formula & symmetry & method & remark & result & observed \\
\hline
L12 Ni3In & - & DFT-PBEsol & - & calculated density 9.67 g/cm^3; DOS at the Fermi level 1.02 per eV per atom & - \\
NiNb4C2S4 & P2/m & DFT-r2SCAN & - & calculated density 5.98 g/cm^3; decomposition energy ΔE_d (compound minus competing phases) 16 meV per atom; E_coh per atom 6.17 eV per atom; DOS at the Fermi level 0.29 per eV per atom & - \\
Sn2(PO4)I & Ama2 & r2SCAN+rVV10 & - & calculated density 4.70 g/cm^3; decomposition energy ΔE_d (compound minus competing phases) 2 meV per atom; E_coh per atom 4.66 eV per atom & - \\
Co2NbSn & Fm-3m & DFT-r2SCAN & - & largest site-resolved magnetic moment 1.44 Bohr magnetons; μ_0M 0.60 T; absolute spin polarisation at the Fermi level 93 %; FM stabilisation energy against the most favourable competing order 86 meV per magnetic atom & saturation moment per atom 0.13 μB (L2_1) \\
ThMn2SnC & Cmcm & DFT-r2SCAN & - & largest site-resolved magnetic moment 2.98 Bohr magnetons; μ_0M 0.00 T; absolute spin polarisation at the Fermi level 0.0 %; FM stabilisation energy against the most favourable competing order -165 meV per magnetic atom & - \\
In2TeO6 & P321 & DD-r2SCANH with spin-orbit coupling & - & DD-r2SCANH minimum direct gap minus fundamental gap 0.00 eV & - \\
Li2Mn(OH)6 & R3 & r2SCAN+rVV10 & the magnetic order is undecided & largest site-resolved magnetic moment 2.55 Bohr magnetons; μ_0M 0.34 T; FM stabilisation energy against the most favourable competing order 0.0 meV per magnetic atom & - \\
La8Se7 & Fm-3m & DFT-r2SCAN & - & B_0 64 GPa & - \\
LaScS3 & Pnma & DFT-PBE & - & volume 21.7 Å3/atom & - \\
HfNbIr2Si2 & Pmn21 & DFT-r2SCAN & - & magnetic moment per atom 0.00 μ_B/atom & - \\
Tl2TiCl5 & P4/mmm & r2SCAN+U+rVV10 & - & volume 28.9 Å3/atom & - \\
Ca2Fe2RuO8 & C2 & DFT-r2SCAN & - & formation energy per atom -2.00 eV per atom & - \\
liberite (lithium beryllium silicate) & - & DFT-HSE06 & - & magnetic moment per atom 0.00 μ_B/atom & - \\
Cs2CoSe2 & Ibam & DFT-HSE06 & - & theoretical bandgap 3.18 eV & - \\
thorium germanate & I41/amd & r2SCAN+rVV10 & - & calculated density 7.14 g/cm^3; decomposition energy ΔE_d (compound minus competing phases) 19 meV per atom; E_coh per atom 6.69 eV per atom & density 7.08 g/cm³ (zircon (β), directly measured density) \\
Ac3HfAs5 & P63/mcm & DFT-PBEsol & - & formation energy per atom -1.25 eV per atom & - \\